Calculated properties

LaCo4B4 in P4_2/n, tetragonal by r²SCAN → C11 340 GPa, C12 149 GPa, C13 128 GPa, C33 482 GPa, C44 112 GPa, C66 130 GPa
Ba8Rh2F in C2/m, monoclinic by r2SCAN+rVV10 → C44 7.3 GPa, C55 2.6 GPa, C66 4.0 GPa, C15 -0.2 GPa, C25 1.8 GPa, C35 -2.2 GPa
Y3Mg3PtCuAl in P-6, hexagonal by r²SCAN → C11 94.6 GPa, C12 42.1 GPa, C13 60.5 GPa, C33 92.0 GPa, C44 50.4 GPa
Sr3TiIrO7 in I4mm by r²SCAN → C11 289 GPa, C12 115 GPa, C13 82.7 GPa, C33 283 GPa, C44 70.4 GPa, C66 77.1 GPa
Cs3AlO3 in P2_1/c, monoclinic by r²SCAN → C11 51.2 GPa, C12 25.5 GPa, C13 12.6 GPa, C22 29.9 GPa, C23 15.8 GPa, C33 54.7 GPa
Rb2CrF5 in Pnma, orthorhombic by r2SCAN+U → C11 59.9 GPa, C12 23.0 GPa, C13 21.2 GPa, C22 86.7 GPa, C23 26.7 GPa, C33 64.6 GPa
Ca3MnFe2O8 in P2_1, monoclinic by r2SCAN+U → C46 -1.1 GPa
Sn3IrS8 in C2/m, monoclinic by r2SCAN+rVV10 → C11 160 GPa, C12 44.6 GPa, C13 24.1 GPa, C22 161 GPa, C23 21.5 GPa, C33 41.7 GPa
TaW in P21/m by r²SCAN → C46 2.9 GPa
wilhelmkleinite (ZnFe2(AsO4)2(OH)2) by r2SCAN+U → C44 59.0 GPa, C55 64.0 GPa, C66 37.7 GPa, C15 0.6 GPa, C25 4.4 GPa, C35 -6.3 GPa
Ag4Ni3Sb2O10 in C2/m, monoclinic by r2SCAN+U → C11 206 GPa, C12 71.6 GPa, C13 65.0 GPa, C22 214 GPa, C23 63.9 GPa, C33 302 GPa
C2H7GdO8S in P-1 by r2SCAN+rVV10 → C45 0.8 GPa, C46 4.9 GPa, C56 -1.6 GPa